Simulation summary

When rhombohedral Al4C3 (R-3m) (+1.2% uniaxial strain along [1-100]) is calculated with PBE, the hole eff. mass (directional harmonic avg.) is 0.699 m0, the energy difference ΔE with respect to the unstrained lattice is 1.397 meV per atom and the axial stress under uniaxial loading (tensile positive) is 3.217 GPa.